Computed values

BLYP run on LaOs2Si2 [I4/mmm], (100) facet, thickness t = 8.4 Å finished: E_vac − E_F = 3.89 eV
r²SCAN+rVV10 run on SnSi5C6 [P3m1], neutral C vacancy defect (site 4 of 6), 48-atom supercell, referenced to the pure elements (remark: doubtful: it includes the strain energy of another functional's geometry) finished: defect formation energy = 4.28 eV
DFT-PBEsol run on LaGdH6 [R-3m], neutral Gd vacancy defect, calculated in a cell of 32 atoms finished: M_tot per cell = 20.59 μ_B, max. atomic spin moment m_s = 6.931 μ_B
DFT-PBE run on rock salt lead monoselenide, (001) facet, thickness t = 12.5 Å finished: γ_surf = 0.16 J m-2
r²SCAN+rVV10 run on Hf3TiS5Se3 [P3m1], Nb substituting for Ti, 1-in-4 replacement (remark: doubtful: it includes the strain energy of another functional's geometry) finished: substitutional energy = 1.17 eV
PBE+D3(BJ) run on In2Sb2Se3Te3 [Cm], nanosheet, 2-layer-thick film finished: E_vac − E_F = 5.16 eV
revPBE run on AlSb [F-43m] finished: highest phonon frequency at q = 0 for the cell used in the calculation = 328.1 1/cm
DFT-PBE run on HfSiO4 [F-43m], (110) surface, 11.7 Å film finished: γ_surf = 1.50 J m-2
DFT-PBEsol run on elemental gallium [Cmce], (100) facet, thickness t = 6.8 Å (remark: doubtful) finished: mean density of states in a window of roughly ±0.2 eV centred on E_F = 0.505 states/eV per atom
DFT-PBE run on zinc-blende GaP [F-43m], (110) surface, 3.9 Å film finished: γ_surf = 0.57 J m-2 [observed: surface energy = 1.9 J/m² (zinc-blende, (110) face)]
LAK run on B2NP [R3m], (11-20) facet, thickness t = 5.8 Å finished: electron affinity (EA) = 4.07 eV
DFT-PBE run on ReFe3 [P63/mmc], (0001) surface, 8.1 Å film finished: magnetization M = 0.48 Bohr magnetons per atom